Crystal & Space group & experiment & Theory & Computed smallest direct gap [eV] \\
\hline
Zn2SeTe & Pmc21 & ZnSe0.5Te0.5 (alloy, F-43m): band gap 2.3 eV & HSE & 2.197 \\
HP-Bi2O3 & P31c & Bi2O3 (β, tetragonal, P-421c): band gap 2.58 eV & HSE & 2.731 \\